Simulation summary

We ran r2SCAN on Cd2Ag2ScLaP4 (P3m1) and found that its ΔHf is -0.71 eV atom⁻¹.